DFT results

| Compound | Space group | Method | Result |
|---|---|---|---|
| IrWGe$_{2}$ | Fm-3m, cubic | PBEsol | lowest optical phonon at the zone centre (negative if imaginary) 116.4 cm⁻¹; electron-phonon coupling constant λ 0.688; electrons' mean free path at 300 K 4.508 nm |
| NbTiN2 | R3m | PBEsol | lowest optical phonon at the zone centre (negative if imaginary) 145.9 cm⁻¹ |
| PtYAs | F-43m, cubic | PBEsol | lowest optical phonon at the zone centre (negative if imaginary) 124.0 cm⁻¹ |
| ZrTiGe | R3m | PBEsol | lowest optical phonon at the zone centre (negative if imaginary) 194.2 cm⁻¹ |